YFeIrSi2 [No. 119] | DFT (PBEsol) | elastic stiffness coefficient c33 280.7 GPa | elastic stiffness coefficient c44 103.5 GPa | Hill-averaged Poisson ratio 0.256 | isotropic aggregate VP 6.006 km/s | transverse sound velocity vt of the polycrystalline aggregate 3.438 km/s | elastic Debye temperature θD 457.1 K
Sc5RuPd4 [No. 123] | DFT (PBEsol) | elastic stiffness coefficient c33 188.6 GPa | elastic stiffness coefficient c44 51.53 GPa | Hill-averaged Poisson ratio 0.330 | isotropic aggregate VP 5.201 km/s | transverse sound velocity vt of the polycrystalline aggregate 2.622 km/s | elastic Debye temperature θD 339.9 K
Ta6NbCo6 [No. 166] | r2SCAN meta-GGA | elastic stiffness coefficient c33 420.5 GPa | elastic stiffness coefficient c44 89.18 GPa | Hill-averaged Poisson ratio 0.292 | isotropic aggregate VP 5.351 km/s | transverse sound velocity vt of the polycrystalline aggregate 2.899 km/s | elastic Debye temperature θD 399.2 K
CaIn2Ir4Sn4 [No. 121] | DFT (PBEsol) | elastic stiffness coefficient c33 242.5 GPa | elastic stiffness coefficient c44 80.35 GPa | Hill-averaged Poisson ratio 0.273 | isotropic aggregate VP 4.561 km/s | transverse sound velocity vt of the polycrystalline aggregate 2.550 km/s | elastic Debye temperature θD 305.3 K